Simulation summary

1. cubic BN, N self-interstitial, charge +1, spin 1, about D2d symmetry, nucleus: B with 4 N at 1.56 to 1.59 Å, 3.85 Å from the atom with the most spin, mean of 4 alike: r²SCAN on HSE06 geometries (remark: in a test radical the isotropic part was over 25% off the all-electron value) isotropic ¹¹B hyperfine coupling constant -0.30 MHz, ¹¹B anisotropic hyperfine constant b (A∥ = a + 2b) 0.33 MHz